Calculated properties

rev-vdW-DF2 gives the reaction HN(CH3)2* → N(CH3)2* + H* on Si-terminated tetragonal MoSi2(112) precovered with 2.4 N(CH3)2 per nm² (slab cell with a surface area of 1.24 nm²) (remark: this method missed its lab check on clean surfaces' barriers) an activation barrier from the adsorbed reactant of 1.09 eV, a reverse activation barrier from the separately adsorbed products of 1.25 eV and an energy of the transition state less that on the clean surface, both relative to the gas of 0.19 eV.

RPBE + dilute-defect thermodynamics predicts that the V_{Si} defect in trimolybdenum silicide [No. 223] (remark: not checked against measurements) has an effective formation energy at low temperature (stoichiometric crystal) of 2.83 eV.

HSE06 on r²SCAN geometries gives an O atom (bonded to 1 In and 3 Zn; 3.13 Å from the defect) at an O vacancy holding one H (charge -1; as H on metal; the missing O was bonded to 1 In and 3 Zn; nearest metals Ga at 1.5 Å, In at 1.8 Å, Zn at 2.5 Å, Zn at 2.6 Å and Zn at 3.3 Å) in amorphous indium gallium zinc oxide with an atomic ratio of In:Ga:Zn = 1:1:4 (remark: such values missed their lab check; a learned potential made the glass; metals trap two of the electrons, and in HSE06 such forms are almost never as stable as charge +1) a quadrupole coupling C_Q of ¹⁷O of 2.79 MHz.

binary-encounter-Bethe (BEB) theory on Hartree-Fock orbitals with an ωB97M-V threshold predicts that gaseous RuF(CO) (name: carbonylfluororuthenium) (remark: not checked against measurements; its ionization threshold is unsure; Hartree-Fock's electronic state may differ from DFT's) has a peak total electron-impact ionization cross section of 8.54 Å² and an electron energy at the peak of the ionization cross section of 96 eV.

a mean-field microkinetic model on optB88-vdW//rev-vdW-DF2 (worse than guessing on published processes) predicts that the ScCl3/Al(CH3CH(CH2)CH3)3 thermal ALD process for Al3Sc on Al/Sc-terminated Al3Sc(111) (doses: 10 Pa for 2 s then 100 Pa for 10 s, with 5 s purges) (remark: this model missed its lab check; the cycles deposit an excess of the co-reactant's metal, off the film's composition, with solid C favoured; the co-reactant alone keeps depositing its own metal) has a net Al growth per cycle (300 °C) of 26000 atoms/nm² and a net Sc growth per cycle (300 °C) of 0.67 atoms/nm².

r²SCAN+rVV10 gives polar o-Hf0.5Zr0.5O2 co-doped with cation-site V (12.5%) and anion-site N (6.25%) (0 GPa, Hf14Zr14V4O60N4 quasirandom supercell, single configuration, single domain, 1-axis on the long axis, 3-axis on the polarization vector as defined from cubic fluorite) (remark: not checked against measurements) an elastic constant C44 of 77 GPa, an elastic constant C55 of 43 GPa and an elastic constant C66 of 91 GPa.

r²SCAN gives AlN (wurtzite), Sc content 27.1% of cation sites (film orientation (0001), biaxial strain -1%, one Al35Sc13N48 SQS, switching path: uniform, via layered hexagonal) (remark: not checked against measurements) a switching barrier of 357.1 meV per formula unit and an energy of the reversed state relative to the start, with the dopants left in place of 3.0 meV per formula unit.

transition-state theory with Eckart tunneling on CCSD(T)//ωB97X-D3(BJ) (ωB97X-V for some structures) predicts that the gas-phase oxidative addition of NH3 to Ru(C6H6) to form RuH(C6H6)(NH2) (remark: the same calculation in ωB97M-V missed its lab check on rates; needs a change of spin, so may be far slower; may be far slower at low pressure; its basis overbinds saddles with such heavy atoms, so the barrier is probably too low) has a log10 of the rate constant in cm³ molecule⁻¹ s⁻¹ (100 °C, triplet path, high-pressure limit) of -12.7, a log10 of the rate constant in cm³ molecule⁻¹ s⁻¹ (200 °C, triplet path, high-pressure limit) of -12.6, a log10 of the rate constant in cm³ molecule⁻¹ s⁻¹ (300 °C, triplet path, high-pressure limit) of -12.5 and a log10 of the rate constant in cm³ molecule⁻¹ s⁻¹ (400 °C, triplet path, high-pressure limit) of -12.4.

ωB97M-V/SMD//B3LYP-D4 with 12 explicit outer waters predicts that [La(HO2)(H2O)7]²⁺ + HO2⁻ = [La(HO2)2(H2O)5]⁺ + 2 H2O (aqueous) (ligand, in any protonation state: peroxide) (remark: this method missed its lab check; the method's mean absolute error on like measurements is 1.8 log units) has a log10 of the binding constant at 25 °C of 1.4 and a standard Gibbs energy of reaction at 25 °C of -7.9 kJ/mol.

RPBE on r²SCAN geometries predicts that one impact of a neutral 5 eV Ar atom on graphite(0001) (incident at 45° from the normal, on a line that passes 1.26 Å from C at the top and 0.43 Å from C at the top, slab at 0 K, at the moment of the greatest force on the projectile) (remark: not checked against measurements; one trajectory, not a mean) has a potential energy (relative to the slab at rest and the projectile far away) of 1.99 eV.

HSE06 (partly with r²SCAN force constants) + T-matrix and Boltzmann transport predicts that the W_{C} defect in 3C-carborundum (q = +2, W relaxed off-site, no electron–phonon scattering) (remark: the same calculation in r2SCAN missed its lab check on dopants that give free carriers; the defect's scattering is probably a little low; may not be converged in the phonon mesh; rough, as it's largely extrapolated to long waves; from a small supercell, whose images affect the defect strongly) has a lattice thermal conductivity at 300 K (1e21 defects/cm³) of 36.5 W/(m K).

PBE0-D3(BJ)/SMD//B3LYP-D4 with no outer waters gives the reaction [Ba(H2O)9]²⁺ + C6H4O2²⁻ ⇌ [Ba(C6H4O2)(H2O)8] + H2O in aqueous solution (ligand, in any protonation state: catecholate) (remark: the same calculation in ωB97M-V/SMD missed its lab check; the method's mean absolute error on like measurements is 8.8 log units) a log10 of the binding constant at 25 °C of 12.1.